r2SCAN+rVV10 run on rutile (TiO2)_8 cell with Zn occupying 1 of the Ti sites and 1 of the interstitial sites, stress-free P1 structure, lowest-energy arrangement identified (remark: not checked against measurements; functionals give different forms of the rutile cell) finished: avg. bond distance for Ti = 1.945 Å, shortest Ti bond length = 1.818 Å, effective co-ordination number of titanium = 5.5, maximum displacement d_max of Ti from its ideal site = 0.23 Å, avg. bond distance for Zn = 2.000 Å, shortest Zn bond length = 1.899 Å
r2SCAN+rVV10 run on α-PbO2-type TiO2 with 1 Zn for Ti and 2 Ta for Ti in 16 formula units, lowest arrangement found, stress-free, space group C2 (remark: not checked against measurements; the α-PbO2-type cell's phonons weren't tested) finished: avg. bond distance for Ti = 1.941 Å, effective co-ordination number of titanium = 5.5, avg. bond distance for Zn = 2.054 Å, effective co-ordination number of zinc = 5.6, avg. bond distance for Ta = 1.968 Å, effective co-ordination number of tantalum = 5.7